DFT results

hexagonal Ga3N2As in P63mc by GGA-PBEsol → lowest optical-branch frequency at the BZ center (negative for an imaginary mode) 37.36 cm⁻¹